{"formula": "HgEu", "sg": "Pm-3m, #221", "case": "initial structure: Pnma", "xc": "mBEEF", "remark": "doubtful: it includes the strain energy of another functional's geometry", "total energy with respect to the CsCl structure type [meV atom⁻¹]": 1.36}
{"formula": "Ba3RhC3N3", "sg": "P63/m", "case": "-1.6% uniaxial strain along [11-20]", "xc": "PET-OMat-S (machine-learned potential)", "volume per atom [Å³/atom]": 22}
{"formula": "Al3In2AsP4", "sg": "R3m, #160", "xc": "hybrid DFT (HSE06)", "a-axis lattice constant [Å]": 4.013, "c [Å]": 49.39, "ρ [g cm⁻³]": 3.684, "mean NN distance [Å]": 2.423, "shortest center-to-vertex distance in the In coordination polyhedron [Å]": 2.503, "longest center-to-vertex distance in the In coordination polyhedron [Å]": 2.557}
{"formula": "Al5NiAgRh", "sg": "P3m1, #156", "xc": "DFT (PBEsol)", "volume per atom [Å³/atom]": 15}
{"formula": "WCo3", "sg": "P-6m2", "xc": "rVV10", "ΔEf [eV/atom]": 0.2}
{"formula": "RuIr", "sg": "I4_1/amd, #141", "xc": "PET-OMat-S (machine-learned potential)", "volume per atom [Å³/atom]": 14}
{"formula": "TaScCa2O6", "sg": "P4/mmm, #123", "xc": "SevenNet-0 (machine-learned potential)", "remark": "without LO-TO splitting", "maximum zone-center phonon frequency (no LO-TO splitting) [cm⁻¹]": 809}
{"formula": "NiPt2Pd3Fe2", "sg": "Amm2, #38", "case": "-1.5% strain applied along the [010] axis", "xc": "DFT (r2SCAN)", "net magnetic moment μ [μB per atom]": 1.0}
{"formula": "KNa2VSe4", "sg": "I-42m", "xc": "hybrid DFT (HSE06)", "calculated band gap Eg [eV]": 1.9}
{"formula": "In2ScKBr6", "sg": "R3, #146", "xc": "DFT (PBEsol)", "volume per atom [Å³/atom]": 35}
{"formula": "Pd2As", "sg": "Cmc2_1, #36", "case": "-3.6% (001) biaxial strain", "xc": "r2SCAN+rVV10", "average DOS within approximately ±0.4 eV of the Fermi level [states/eV per atom]": 0.358}
{"formula": "PdRu3Sc4", "sg": "I4/mmm, #139", "xc": "DFT (r2SCAN)", "remark": "doubtful", "energy relative to the ordered P4/mmm structure [meV atom⁻¹]": 0.143}